DFT results

| Formula | Symmetry | System | Theory | Remark | Result |
|---|---|---|---|---|---|
| bare Ru(0001) | - | band of the Si-C stretch of CH3 bonded to Si (one mode per cell) at the reacting site after the step SiHMe3 → SiMe3* + H*, 1.0 nm² cell | rev-vdW-DF2 | not checked against measurements; the product may have lower forms | integrated IR absorption intensity per cell, polarised along the surface normal 1.9 km/mol |
| the gas-phase dissociative electron attachment e⁻ + VCpF → VF + Cp⁻ | - | - | ωB97M-V//ωB97X-D3(BJ) | not checked against measurements | 0 K thermochemical threshold energy 2.77 eV |
| the gas-phase oxidative addition Rh(EtCp)(CO) + HF → RhH(EtCp)F(CO) | - | - | ωB97X-D3(BJ) | - | r_F–H (broken bond, product geometry) 2.42 Å; F–H Mayer bond order in the product (broken bond) 0.00; newly formed Rh–F bond distance in the product 1.98 Å; Mayer's bond order for the new rhodium-fluorine bond in the reaction product 0.65; newly formed Rh–H bond distance in the product 1.54 Å; Mayer's bond order for the new rhodium-hydrogen bond in the reaction product 0.86 |
| the reaction AlCl2* → AlCl* + Cl* on Al-terminated Ni2Al3(10-11) | - | - | rev-vdW-DF2 | - | Al-Cl separation at the saddle point for the dissociating bond 2.92 Å; magnitude of the imaginary vibrational wavenumber at the saddle point, slab kept rigid 47 cm^-1; ZPE correction to the forward barrier -0.01 eV |
| 4H-SiC | P63mc | As on Si's site next to Cl on C's site, 4H polytype, charge +1, spin 1/2, on the hexagonal site of C and the hexagonal site of Si, about Cs symmetry, nucleus: Si with 4 C at 1.89 to 1.90 Å, 2.65 Å from the atom with the most spin | HSE | - | N↑ − N↓ in the atom's Voronoi cell 0.054 electrons; p contribution to the site's PAW-sphere spin magnetisation 0.001 electrons; d contribution to the site's PAW-sphere spin magnetisation 0.014 electrons |
| θ-TaN(0001), with a full layer of NH in the places of the next N | - | Ta atom (in Cl3Ta; bonded to 3 Cl, and to 3 N of the surface) of the adsorbed product of the step N-TaCl4* + H → N-TaCl3* + HCl (earlier: TaCl5 binds at N-H and loses Cl as HCl), coverage 1.12 × 10¹⁴ cm⁻² | r²SCAN ΔSCF on r²SCAN+rVV10 geometries | not checked against measurements; an idealized termination; the program warned about the relaxation's electronic state; the slab is probably too thin, so it may be 0.4 eV off; the product may have lower forms; less sure for a transition metal in a compound | XPS chemical shift of Ta 4f7/2 vs. Ta bonded to 5 Cl in TaCl₅(g) (adsorbate-free surface work function added) -6.42 eV; initial-state Ta 4f7/2 binding energy shift (vs. Ta bound to 5 Cl in gaseous TaCl₅, work function of the adsorbate-free surface added) -3.70 eV; final-state (FS) term of the Ta 4f7/2 CLS (ref. Ta bound to 5 Cl in TaCl₅ gas, adsorbate-free surface WF added) -2.72 eV |
| corundum-type Ga₂O₃ | - | argon in an interstitial position | DD-RSH-CAM | the carriers may be the host's own; a lower state may be missing; the guest may have taken a host atom's site; the host's gap may be too wide; this method missed its lab check | (4+/2+) defect level above the top of the valence band 2.07 eV; (4+/2+) defect level below the bottom of the conduction band 3.83 eV |
| adsorbate-free Ir(111) surface | - | ordered monolayer of the alkyne C6H10 (R-C≡CH → RCC* + ½ H2, R = butyl) | r²SCAN+rVV10 on rev-vdW-DF2 geometries | not checked against measurements; a thicker slab probably binds a little more strongly; a small difference, which magnifies errors | differential reaction energy per molecule from 3.93 to 4.49 molecules/nm² (negative = favorable) -1.2 eV; differential reaction energy per molecule from 4.49 to 5.24 molecules/nm² (negative = favorable) -1.0 eV |
| Ta on the Al sublattice at the Σ5 (310)[001] symmetric tilt GB of θ-phase CuAl₂ | - | lowest-energy site, one solute atom per 0.91 nm² | r²SCAN | - | shortest Ta-Al distance from the solute 2.72 Å; shortest Ta-Cu distance from the solute 2.92 Å; QTAIM charge of the Ta solute -0.10 e; site volume of the Ta solute from Voronoi tessellation 17.3 Å^3 |
| adsorbate-free W(110) surface | - | ordered monolayer of the thiol C11H25NS (R-SH → RS* + ½ H2, R = 11-aminoundecyl) | BEEF-vdW on rev-vdW-DF2 geometries | this kind of calculation missed its lab check | surface coverage that minimizes the energy per molecule (out of 3.54, 4.04 and 4.72) 3.54 molecules/nm² |
| Al₃V (100) | I4/mmm | D022 structure, 16.8 Å slab, relaxed in the 1×1 surface cell, cleaved between planes 1.87 Å apart, V and Al outermost on both faces, V atom 1.97 Å below the outermost atom | r²SCAN | r2SCAN probably overstates the clean faces' magnetism | outward relaxation relative to the bulk-terminated position -0.01 Å; in-plane shift Δr_∥ from the bulk lattice site 0.00 Å; Bader effective charge Q -0.07 e; d_min(V-Al) 2.636 Å; magnetic moment on the atom 0.17 Bohr magnetons |
| HfB₂ | P6/mmm | vacancy-assisted rhenium migration, Hf sublattice, paired with V_Hf, rich limits at the elemental references or the onset of spontaneous vacancy formation, other compounds not considered | PBEsol on r²SCAN geometries | the same calculation in r2SCAN missed its lab check; may not be converged with the cell's size; diffusion in real samples may be far faster | diffusion activation energy at the equilibrium vacancy concentration under Hf-rich conditions 10.63 eV; diffusion activation energy at the equilibrium vacancy concentration under B-rich conditions 7.40 eV |
| Al₂Au | Fm-3m | substrate-free layer, 0.64 nm thick, parallel to the (110) plane, 3 atomic layers thick, [1-10] transport direction, T = 300 K | PBEsol + non-self-consistent spin-orbit coupling on rescaled r²SCAN geometries | not checked against measurements | ballistic conductance normalised to width 5.64 G₀/nm; ballistic conductance normalised to cross-sectional area 0.687 ×10¹⁵ S/m²; bulk-normalized ballistic conductance per area 1.03; σ/σ_bulk in the constant relaxation time approximation with τ = τ_bulk 0.773 |
| individual Pt atom on the (111) surface of Au | - | - | r²SCAN+rVV10 | this method missed its lab check on metal adatoms | adsorption energy referenced to the isolated gas-phase atom (negative if bound) -4.202 eV |
| amorphous 3:1:1 indium-gallium-zinc oxide | - | Zn atom (bonded to 4 O; 2.84 Å from the defect) at an O vacancy with one H 2.9 Å away (charge -1; as H on metal; the missing O was bonded to 2 In, 1 Ga and 1 Zn; the metals nearest to the vacant site are In at 1.4 Å, Ga at 1.7 Å, In at 2.5 Å, Zn at 2.5 Å and In at 3.6 Å) | HSE06 on r²SCAN geometries | such values missed their lab check; a learned potential made the glass; metals trap two of the electrons, and in HSE06 such forms are almost never as stable as charge +1 | QCC C_Q for Zn-67 -26.7 MHz |
| indium zinc oxide (amorphous, 5 In per 1 Zn) | - | In atom (bonded to 5 O at 2.08 to 2.34 Å), undefected host, quenched structure no. 6 | r²SCAN | such values missed their lab check, which had only other elements; a learned potential made the glass | ¹¹⁵In NQCC (C_Q) 145 MHz; quadrupolar asymmetry parameter η_Q 0.33 |